Calculated properties

VZnO3F in #11, at 300 K; r2SCAN; third- to second-order force ratio F3/F2 in percent at classical thermal displacements: 15; four-phonon percentage of the total scattering rate of heat-carrying phonons: 19; percentage of lattice thermal conductivity from wave-like tunnelling: 32
yttrium ruthenate pyrochlore, at 600 K; r2SCAN; third- to second-order force ratio F3/F2 in percent at classical thermal displacements: 19; four-phonon percentage of the total scattering rate of heat-carrying phonons: 10; percentage of lattice thermal conductivity from wave-like tunnelling: 17